First-principles data

r²SCAN+D3(BJ) predicts that a 2D sheet of Si2Te2I (No. 2) (2 layers thick) has an electron affinity of 3.4 eV.